First-principles data

Calculations on Br replacing Te (Br<sub>Te</sub>) in La<sub>2</sub>AsTe [R3m, No. 160] (sublattice concentration 1/13) with PET-MAD-S 1.6 (machine-learned potential) yield a substitution energy of 0.08 eV.

With GGA-PBEsol, we obtain for a neutral Sb-on-Al antisite (Sb<sub>Al</sub>) in InAlAsSb [P-4m2, No. 115] (32-atom cell, μ<sub>i</sub> = μ<sub>i</sub>(pure element)) a formation energy of 1.71 eV.

With GGA-PBEsol, we obtain for S replacing Br (S<sub>Br</sub>) (site 2 of 2) in Fr<sub>5</sub>AuBr<sub>4</sub> [Fmmm, No. 69] (sublattice concentration 1/12) (remark: doubtful: it relaxed to a cell whose proportions differ from the given one's by over 8%) a substitution energy of 3.14 eV.

Calculations on Zr3Ti3CoSe2 [P-62m] with GGA-PBEsol yield a density of states within about 0.4 eV of the Fermi level of 0.827 states/eV per atom, a shear modulus (Hill average) of 79.76 GPa, a Young's modulus (Hill average) of 202.3 GPa, an elastic constant C11 of 236.1 GPa, an elastic constant C12 of 89.47 GPa and an elastic constant C13 of 106.4 GPa.

Calculations on a neutral missing In atom (v<sub>In</sub>) in Ti<sub>3</sub>InO [Cmcm, No. 63] (30 atoms per supercell) with r²SCAN yield a mean outward shift of the defect site's first shell of neighbours of -0.057 Å and a largest shift of a host atom of 0.221 Å.

With GGA-PBEsol, we obtain for Ag replacing Ni (Ag<sub>Ni</sub>) (site 4 of 4) in MnFe<sub>2</sub>Ni<sub>9</sub> [Cmmm, No. 65] (with 5.56% silver) a density of states within about 0.4 eV of the Fermi level of 0.825 states/eV per atom, a spin polarisation near the Fermi level of -38.44 %, a net spin moment of the cell of 28.25 μB and a largest spin moment on one atom of 3.304 μB.

With WC, we obtain for Y<sub>4</sub>InS<sub>3</sub> [I4/mmm, No. 139] a density of states within about 0.4 eV of the Fermi level of 0.301 states/eV per atom.

With r2SCAN+D3(BJ), we obtain for the (100) surface of Au5Ag [Cmmm] (12.4 Å film) a density of states within about 0.2 eV of the Fermi level of 0.256 states/eV per atom.

Calculations on Ba<sub>2</sub>MnB<sub>2</sub>O<sub>6</sub>(100) surface [C2/m, No. 12] (12.5 Å thin film) with PET-OMat-S (machine-learned potential) (remark: not the ground state) yield a surface energy of 0.62 J/m².

Calculations on Ag<sub>3</sub>Zn<sub>3</sub>Al<sub>2</sub>(010) surface [C2/m, No. 12] (4.6 Å thin film) with r²SCAN yield a surface energy of 0.82 J/m².

Calculations on TiNbSi<sub>2</sub>As<sub>2</sub> [P4mm, No. 99] with OFR2 yield a density of states within about 0.4 eV of the Fermi level of 0.308 states/eV per atom.

With SCAN+rVV10, we obtain for a sheet of WMoS<sub>2</sub>Te<sub>2</sub> [P2/m, No. 10] (3 ML) (remark: doubtful) an electron affinity of 3.42 eV.

Calculations on a neutral In-on-Al antisite (In<sub>Al</sub>) (site 2 of 7) in InAl<sub>7</sub>P<sub>6</sub>As<sub>2</sub> [Cm, No. 8] (32-atom cell, μ<sub>i</sub> = μ<sub>i</sub>(pure element)) with PET-MAD-S 1.6+D3(BJ) (machine-learned potential) yield a formation energy of 0.72 eV.

With HSE, we obtain for Sb replacing As (Sb<sub>As</sub>) (site 3 of 7) in In<sub>4</sub>GaAl<sub>2</sub>As<sub>7</sub> [Cm, No. 8] (sublattice concentration 1/21) (remark: doubtful: it includes the strain energy of another functional's geometry) a substitution energy of 0.52 eV.

Calculations on InGaS<sub>2</sub> [I4/mcm, No. 140] with r²SCAN yield a formation energy of -0.65 eV per atom.

Calculations on the (010) surface of Sc5ZrP6 [C2/m] (16.7 Å film) with r²SCAN yield a surface energy of 1.61 J/m².